When unstrained HfO2 (phase not stated) is measured, the smallest direct gap is 5.9 eV.
Task: estimate the HSEsol result for rutile hafnia (P4₂/mnm) (uniaxially strained by +3.6% along [100]).
Answer: calculated lowest direct band-gap energy E_dir 5.476 eV

Q: What does GGA-PBE give for GeSi3 (Pm) (-4.5% biaxial strain in the (001) plane, other dimensions held) (remark: doubtful)?
A: The total energy per atom referenced to zero strain is 63.09 meV per atom.

Q: What does PET-MAD-S 1.6 (machine-learned potential) give for AuCoAs2 (P-3m1) (+3% biaxial strain in the (10-10) plane)?
A: The volume per atom is 17 Å³ per atom.

Q: What does GGA-PBEsol give for Sc6HgAlC2 (P4/mmm) (-0.75% biaxial strain in the (001) plane)?
A: The a is 4.427 Å, the lattice parameter c is 9.023 Å, the density ρ is 4.894 g/cm³, the average nearest-neighbor distance ⟨dNN⟩ is 2.406 Å, the d_min(Hg–first shell) is 3.131 Å and the d_max from Hg to its first coordination shell is 3.177 Å.